Simulation summary

Compound & Space group & System & Method & Remark & Result \\
\hline
(010)-oriented β-Ga2O3 with a hydroxylated surface, 5.8 terminal and 5.8 bridge-bonded OH per nm² & - & reaction O-SnMe(NMe2)2* + H2O → O-SnMe(NMe2)(OH)* + HNMe2 (co-reactant's ligand exchange; following O-H* + SnMe(NMe2)3 → O-SnMe(NMe2)2* + HNMe2; the grafted Sn is bonded to one O and one OH of the surface), 1.37 nm² cell & transition-state theory on HSE06-D3(BJ)//r2SCAN+rVV10 & r2SCAN+rVV10 missed its lab check on barriers; a higher saddle may lie on the way; the barrier may be largely the molecule's release from another site & log10 of the number of barrier crossings per second per free site from the gas at 1 Torr, 100 °C 0.3; log10 of the number of barrier crossings per second per free site from the gas at 1 Torr, 200 °C 0.6; log10 of the number of barrier crossings per second per free site from the gas at 1 Torr, 300 °C 0.7; log10 of the number of barrier crossings per second per free site from the gas at 1 Torr, 400 °C 0.8; log10 k_ads→TS (k in s⁻¹) at 100 °C 2.8; log10 k_ads→TS (k in s⁻¹) at 200 °C 4.8 \\
bare Ti(0001) surface & - & ordered monolayer of the carboxylic acid C7H6O2 (R-COOH → RCOO* + ½ H2, R = phenyl) & optB88-vdW on rev-vdW-DF2 geometries & this kind of calculation missed its lab check; r2SCAN+rVV10's magnetism here may be an artefact; at one density or more, a carboxylate has bent over, and binds through its carbon too; at one density or more, without spin, though the layer may be magnetic & molecular areal density of lowest energy per molecule (candidates 3.37, 3.85 and 4.49) 4.49 molecules/nm² \\
rutile O2Sn & P42/mnm & ruthenium at the tin position, charge +1, spin 3/2, about D2h symmetry, nucleus: O with 3 Sn at 2.06 to 2.07 Å, 4.25 Å from the atom with the most spin, mean of 8 alike & hybrid DFT (HSE06) & - & Fermi contact hyperfine coupling a_iso of ¹⁷O -0.33 MHz; ¹⁷O dipolar hyperfine coupling T (A∥ = a_iso + 2T) -0.29 MHz; oxygen-17 quadrupole coupling constant (QCC) 6.66 MHz; quadrupolar asymmetry parameter ηQ 0.16; N↑ − N↓ in the atom's Voronoi cell 0.003 electrons; p-projected spin magnetization within the atom's PAW sphere 0.003 electrons \\
*NH3 → *NH2 + *H on CH2CHCH2*-precovered Ru(0001), 2.9 CH2CHCH2* nm⁻² & - & 1.02 nm² cell & r2SCAN+rVV10//rev-vdW-DF2 & the same calculation in rev-vdW-DF2 missed its lab check on clean surfaces' barriers; any barrier to entering the layer is left out & TS energy vs. gas-phase reactant 0.22 eV \\
TiB2 & P6/mmm & N trapped at a vacancy of B, N next to 3 B & PBEsol on rescaled r2SCAN geometries & not checked against measurements & vacancy trapping energy of interstitial nitrogen neglecting zero-point energy (positive when trapping is favorable) 5.16 eV; N–vacancy binding energy (relative to interstitial N, positive for attraction, with r2SCAN ZPE correction) 5.21 eV \\
amorphous mixed oxide of indium, gallium and zinc in the atomic proportions 1:2:1 & - & O atom (bonded to 1 In, 1 Ga and 1 Zn; 2.53 Å from the defect) at interstitial H (charge -1; as a hydroxyl; nearest metals Ga at 2.3 Å, Ga at 2.3 Å, Zn at 2.8 Å, Zn at 3.0 Å and In at 3.0 Å) & LAK on r2SCAN geometries & such values missed their lab check; a learned potential made the glass; metals trap two of the electrons, and in HSE06 such forms are almost never as stable as charge +1; includes a lasting rearrangement of the glass & nuclear quadrupole coupling constant C_Q of ¹⁷O 4.89 MHz \\
TiO2 & I41/amd & anatase structure, in tension along [001], other stresses relaxed & DFT (PBEsol) & not checked against measurements; in r2SCAN an instability sets in before the peak & ε_eng at peak tensile stress 22.5 % \\
subsurface interstitial P under the Si-terminated NbSi2(10-12) surface & - & 1.0 P atoms/nm², most stable site 2.15 to 4.3 Å deep & rev-vdW-DF2 & metastable, as a structure with a displaced host atom lies over 1 eV lower & maximum host-atom displacement 0.75 Å; host deformation energy 3.33 eV \\